{"compound": "monoclinic S7Y5", "space_group": "C2/m, No. 12", "system": "r2SCAN-relaxed structure, b < c < a", "method": "r²SCAN + Boltzmann transport with a constant mean free path", "remark": "this method missed its lab check; so anisotropic that a polycrystal's value can lie far from the mean", "single-band carrier concentration at 295 K from the absolute value of the mean R_H [×10²² cm⁻³]": 1.70, "μ_Hall/ℓ (T = 295 K, MFP ℓ in nm) [cm²/(V s)]": 0.574}
{"compound": "reaction Mo(CH3)Cp2Cl* + H* → MoCp2Cl* + CH4* on Mo(110)", "method": "r²SCAN+rVV10//rev-vdW-DF2", "remark": "the same calculation in rev-vdW-DF2 missed its lab check; the barrier may be far too high, as the path may not begin at the reactant's lowest pose", "activation energy relative to the separately adsorbed reactants [eV]": 2.38}
{"compound": "gas-phase dissociation Ti(tBu)Cl3 → Ti(tBu)Cl2 + Cl", "method": "PBE0-D3(BJ)//ωB97X-D3(BJ)", "remark": "not checked against measurements", "bond dissociation energy at 0 K [eV]": 4.24}
{"compound": "gas-phase dissociation Mo(CO)4(CNMe) → Mo(CO)4 + CNMe", "system": "CNMe: methyl isocyanide", "method": "ωB97M-V//ωB97X-D3(BJ)", "remark": "not checked against measurements", "bond dissociation energy at 0 K [eV]": 1.70}